DFT results

freestanding Hf$_{0.5}$Zr$_{0.5}$O$_{2}$ membrane with (100) faces and 4 cation layers, derived from the centrosymmetric Pbcn polymorph, indexed on a 4.9 × 5.7 × 5.2 Å cell, Hf and Zr in alternate planes, bare; r²SCAN+rVV10 (remark: not checked against measurements; the k-mesh can miss a band edge); bulk-referenced electron affinity (average of the two surfaces): 2.78 eV
slab model of the orthorhombic Pca21 ZrO$_{2}$ (010) surface (free-standing, 6 cation layers), polar axis c, with 1 HF taken up on each face per 27 Å² cell; HSE06 on r²SCAN+rVV10 geometries (remark: not checked against measurements; sensitive to the arrangement of H; the k-mesh can miss a band edge); bulk-referenced electron affinity (average of the two surfaces): 3.51 eV
a free-standing (112) film of 8 cation layers cut from tetragonal (P42/nmc) HfO2, indexed on a 3.6 × 3.6 × 5.2 Å cell, with 1 H2O taken up on each face per 36 Å² cell; one-shot HSE06 on r²SCAN+rVV10 orbitals and geometries (remark: not checked against measurements; it may have no barrier to the lower form; sensitive to the arrangement of H; only metastable; the k-mesh can miss a band edge); electron affinity from the bulk band edge for the surface with the higher vacuum level: 2.38 eV; electron affinity from the bulk CBM at the surface with the lower vacuum level: 2.20 eV